A Zn atom (bonded to 4 O; to 5 O without the defect; 3.87 Å from the defect) at interstitial H (charge -1; as a hydroxyl; nearest metals Zn at 2.7 Å, Ga at 2.7 Å, Zn at 2.7 Å, In at 2.8 Å and In at 3.0 Å) in amorphous In-Ga-Zn oxide (In:Ga:Zn = 4:2:3) was studied in LAK on r2SCAN geometries (remark: such values missed their lab check; a learned potential made the glass; metals trap two of the electrons, and in HSE06 such forms are almost never as stable as charge +1; includes a lasting rearrangement of the glass), where its ⁶⁷Zn quadrupolar coupling constant C_Q equals 16.1 MHz.
Within DFT-PBEsol, an isolated W adatom at the B-type step (triangular microfacet) on Pt(111) (remark: the adatom is metastable, as it's lower once it enters or rearranges the surface) is found to have a nearest-neighbor Pt distance at the step foot of 2.46 Å, a q_Bader at the step foot of 1.15 e and an absolute value of the Hirshfeld magnetic moment at the step's foot of 0.00 μ_B.
Within ωB97X-D3(BJ), gaseous P(SH) (name: (sulfanyl)phosphorus) (remark: a ground state's spin is unsure) is found to have a Hirshfeld charge q(P) of 0.01 e, a net charge on the sulfhydryl group from Hirshfeld population analysis of -0.01 e, a P Hirshfeld spin population of 1.69 and a Hirshfeld spin population on the sulfanyl ligand of 0.32.
The reaction Si2Cl6(g) + H* → SiCl3* + SiHCl3(g) (exchange with a surface group; the two bonds swap partners) at a surface Ge atom next to Si on H-covered Si(001)-2×1 (2.36 nm² cell) was studied in transition-state theory on RPBE//r2SCAN+rVV10 (remark: not checked against measurements; a lower path may exist), where its log10 of the number of barrier crossings per second per free site from the gas at 1 Torr and 400 °C equals -22.1, its log10 of the number of barrier crossings per second per free site from the gas at 1 Torr and 600 °C equals -16.7, its log10 of the number of barrier crossings per second per free site from the gas at 1 Torr and 800 °C equals -13.3 and its log10 of the number of barrier crossings per second per free site from the gas at 1 Torr and 1000 °C equals -10.9.
Within ωB97M-V//r2SCAN+rVV10, the reaction O-H* + PCl3 → O-PCl2* + HCl on dehydrated amorphous SiO2 with 1.4 free OH groups per nm² and strained, exposed Si atoms (lateral cell area: 1.45 nm²) (remark: not checked against measurements; one patch of a glass that a learned potential made; the slab has a lower form) is found to have an E(adsorbed products) − E(separated reactants) of -0.74 eV, an overall reaction energy, separated reactants to separated products of -0.53 eV and an E_des of the gaseous product of 0.21 eV.
the substitution of C2H3O2⁻ for H2O in aqueous [Ce(H2O)8]³⁺ to form [Ce(C2H3O2)(H2O)7]²⁺ (ligand, in any protonation state: acetate) was studied in ωB97M-V/SMD//B3LYP-D4 with no outer waters (remark: this method missed its lab check; the method's mean absolute error on like measurements is 8.1 log units), where its log stability constant (log₁₀ K) at 25 °C equals 7.8 and its standard reaction Gibbs energy at 25 °C equals -44.5 kJ/mol.
Within DLPNO-CCSD(T)/CBS//B3LYP-D4 plus ωB97M-V/SMD solvation, the aqueous GeH2(SiH3)-OH + HF reaction (Ge–O cleavage, SiGe cluster model) (with 3 extra explicit water molecules and 1 M etchant, via an associative route) (remark: this method missed its lab check) is found to have a relative Gibbs energy of the pre-reactive complex (25 °C, separated reactants as zero) of 21.1 kJ/mol, a ΔG‡(TS1) relative to separated reactants (Ge–F formation + 4 H transfers, 25 °C) of 84.0 kJ/mol, a ΔG of the adduct intermediate with respect to the separate reactants at 25 °C of 15.7 kJ/mol and a ΔG of the product complex vs. separated reactants (25 °C) of 15.2 kJ/mol.
the reaction Ru(cyclo[C(C(CH3)2)CHCHC(CH3)CHCH])(chd)* → Ru(chd)* + cyclo[C(C(CH3)2)CHCHC(CH3)CHCH]* on Ru(0001) (chd: 1,3-cyclohexadiene) was studied in r2SCAN+rVV10//rev-vdW-DF2 (remark: this method puts whole depositions too far uphill; a bond is so stretched that an adsorbate may be little more than its pieces), where its energy of reaction with all species adsorbed separately equals -1.06 eV.
The etch step *Al + *Cl → AlCl(g) (the Al is an adatom, and takes Cl from the terrace) on RuAl(110) with a terrace Cl coverage of 1.0 nm⁻² (lateral cell area of 1.00 nm²) was studied in r2SCAN+rVV10 (remark: not checked against measurements; r2SCAN+rVV10's magnetism here may be an artefact), where its reaction energy with the separated products as the final state equals 3.21 eV, its reaction energy to the adsorbed products, before desorption equals -0.28 eV and its desorption energy of the volatile product equals 3.49 eV.
the gas-phase reaction MoEt4 → MoHEt3 + C2H4 was studied in CCSD(T)//PBE0-D3(BJ) (remark: not checked against measurements), where its 298 K reaction enthalpy equals 123.4 kJ/mol.
Within LAK on r2SCAN geometries, an In atom (bonded to 5 O; 3.52 Å from the defect) at interstitial H (charge -1; as H on metal; nearest metals Ga at 1.6 Å, Zn at 1.7 Å, In at 3.3 Å, Ga at 3.4 Å and In at 3.4 Å) in a-InGaZnO4 at a low density of 5.24 g/cm³ (remark: such values missed their lab check, which had only other elements; a learned potential made the glass; usually not the lowest form at this charge) is found to have a quadrupole coupling constant C_Q of ¹¹⁵In of 337 MHz.
SrZrO3 (perovskite) (film orientation (001), biaxial strain +1%, space group Pnma (No. 62), pseudocubic frame with a ≤ b, single domain, temperature 0 K, constant strain) was studied in r2SCAN+rVV10 with PBEsol's Born charges and ε∞ (remark: not checked against measurements), where its lowest principal static dielectric constant equals 33.7, its second-largest principal static dielectric constant equals 35.3 and its maximum static dielectric eigenvalue ε_max equals 42.0.
Within DFT-r2SCAN, nitrogen substituting for oxygen in amorphous indium gallium zinc oxide (In:Ga:Zn = 1:4:1) (charge -1, as a nitride ion, with N bonded to Ga at 1.83 Å, Ga at 1.98 Å, Ga at 2.01 Å, In at 2.21 Å) (remark: a learned potential made the glass) is found to have a harmonic wavenumber of the highest localised defect vibration (host immobilised) of 765 cm⁻¹ and a q_Bader of that N of -1.61 e.
Within RPBE ΔSCF on r2SCAN+rVV10 geometries, an O atom (in CH3O; bonded to C, and to 3 Ta of the surface) of reacted MeOH (split into CH3O (on Ta) and H (on Ta)) on bare Ta(110) (coverage 0.81 per nm²) (remark: not checked against measurements; other products may be lower) is found to have a core-level O 1s binding-energy shift (relative to O bonded to H and C in gaseous MeOH, after adding the adsorbate-free surface's work function) of -1.95 eV.
ZrO2:Si (6.25 cat%) in the monoclinic P21/c phase (polar-phase (001) in-plane lattice, ε∥ = -3%, this phase in its lowest-energy epitaxial orientation, single quasirandom Zr30Si2O64 supercell) was studied in r2SCAN+rVV10, where its Bader charge of Si (average) equals 3.30 e, its Bader charge of Zr (average) equals 2.67 e and its Bader charge of O (average) equals -1.36 e.
Within r2SCAN on r2SCAN+rVV10 geometries, a freestanding HfO2 membrane with (101) faces and 8 cation layers, derived from the centrosymmetric Pbcn polymorph (planes indexed using lattice constants 4.9, 5.7, 5.2 Å, after adsorption of 3 H2O on each face of the 41 Å² cell) (remark: the same calculation in r2SCAN+rVV10 missed its lab check) is found to have a surface energy σ (mean of both faces, relative to the crystal and free H2O at 0 K) of -0.12 J/m² and an energy of adsorption on the initially bare film, per H2O (negative when energetically favoured) of -1.568 eV.
Within DD-PBE0, a defect of charge +2 consisting of holes self-trapped as a peroxide in non-crystalline Ga2O3 (in a few-Å radius around an O site at the VB edge, original nearest neighbors Ga 1.84 Å, Ga 1.92 Å, Ga 2.11 Å) (remark: a learned potential made the glass; not checked against measurements, and a related check on crystals missed; a single hole may be bound too weakly; one site in one model; a lower form of another sort isn't counted) is found to have a correlation energy U including structural relaxation of -1.01 eV.
Within DFT-r2SCAN, monoclinic (P21/c) Hf0.5Zr0.5O2 with Mg on 3.12% of the cation sites and compensating vacancies on 1.56% of the O sites (clamped to the polar phase's (111) plane at -1% biaxial strain, in its own lowest orientation, one quasi-random Zr16Hf15MgO63 cell) (remark: not checked against measurements; the monoclinic phase is strongly distorted) is found to have a shortest edge length of the pseudo-cubic unit cell of 5.069 Å, an intermediate pseudocubic lattice parameter of 5.178 Å and a longest pseudocubic lattice parameter of 5.383 Å.
The arsenic–silicon complex (As_Si–Si_i) in diamond cubic Si (global-minimum configuration found for each charge state) was studied in DFT-HSE06 (remark: the pair may not be bound), where its lowest eigenvalue of the elastic dipole tensor in charge state +3, with the Fermi level at the VBM (positive for lattice expansion) equals 8.9 eV, its second-largest principal value of the elastic dipole tensor Pij at q = +3 with the Fermi level at the valence band edge (positive sign for expansion) equals 9.9 eV and its maximum principal elastic dipole, charge +3, EF − E_VBM = 0 (positive for expansion) equals 10.4 eV.
Intact adsorbed HfCp(NMe2)3 on O-covered Mo(110) (0.50 ML, threefold sites, 2×1) (adsorbed at an areal density of 0.89/nm²) was studied in r2SCAN on r2SCAN+rVV10 geometries (remark: at best metastable, as a reacted form is lower), where its Φ (with adsorbate) equals 3.68 eV.
Within ωB97M-V//ωB97X-D3(BJ), gaseous GeBr3I (name: tribromoiodogermane) (remark: not checked against measurements) is found to have an adiabatic ionization energy (AIE) of 9.72 eV and an adiabatic electron affinity EA_ad of 2.43 eV.
Within RPBE//rev-vdW-DF2, the reaction Ti(CH2)* → Ti* + CH2* on Si-terminated TiSi(210) (axes b < c < a) (remark: this method puts whole depositions too far uphill) is found to have an energy of reaction with all species adsorbed separately of 0.32 eV.
Ga on Ge's site in rutile GeO2 (P42/mnm) (in its lowest form at each charge) was studied in DFT-HSE06 (remark: not checked against measurements), where its trace of the relaxation volume tensor for q = -1, EF at the VBM equals 3.2 Å^3, its Ω_rel for q = -1 with EF at the conduction-band minimum equals -5.2 Å^3, its dE_f/dε_∥ ((001) biaxial strain, tension positive, charge state -1, EF = E_VBM) equals -56 meV/% and its first derivative of the defect formation energy with respect to tensile strain, [100] uniaxial stress, q = -1, Fermi level pinned at the top of the valence band equals -15 meV/%.
Within r2SCAN+rVV10, a surface Rh atom (bonded to 9 Rh, and to Ta of the adsorbate; 0.2 Å above the adsorbate-free surface's top heavy atom) beside reacted Ta(NMe2)5 (split into C8H24N4Ta (on Rh) and C2H6N (on Rh)) on pristine Rh(111) (adsorbed at an areal density of 1.01/nm²) (remark: other products may be lower) is found to have a d_min(Rh–Rh) of 2.65 Å, a longest Rh–Rh bond length of 2.78 Å and a surface–adsorbate Rh–Ta bond length of 2.47 Å.